DFT results

amorphous mixed oxide of indium, gallium and zinc in the atomic proportions 2:1:1, mean spectrum of 64 random O atoms, defect-free, 1 eV broadening, energy scale calibrated to ZnO's measured peak / r2SCAN with a full core hole (remark: such values missed their lab check; a learned potential made the glass) / leading-edge position of the O K-edge XAS at σ_abs = 0.25 Mb 531.80 eV / E_centroid (O K-edge XAS, 528–548 eV) 538.43 eV / photon energy of the 1st of 2 absorption maxima at the oxygen K edge 533.8 eV / O K-edge XAS peak position (peak 2 of 2) 537.7 eV
B1 MgO, Ga-on-Mg substitution next to a F-on-O substitution, charge +1, spin 1/2, about C4v symmetry, nucleus: Mg with 6 O at 2.07 to 2.11 Å, 4.24 Å from the atom with the most spin, mean of 4 alike / HSE06 (remark: this charge is never the stable one; the isotropic part lacks core polarization) / ²⁵Mg Fermi contact term a_iso -4.72 MHz / ²⁵Mg axial hyperfine parameter b (A∥ = a + 2b) -0.31 MHz